{"formula": "a-Al2O3 with OH coverage of 7.2 nm⁻²", "case": "Cl atom (bonded to Si; accepting an H bond from O) of intact adsorbed SiHCl3, adsorbate coverage of 0.90 per nm²", "xc": "r²SCAN+rVV10", "remark": "one small patch, and a learned potential made the glass; the surface is metastable, as it has a lower form; at best metastable, as a reacted form is lower; a bond of the surface opens", "Cl-Si bond distance [Å]": 2.28, "H···A hydrogen-bond length (accepted from O) [Å]": 2.17, "vertical offset Δz from the highest non-H atom of the pre-adsorption surface [Å]": 0.3}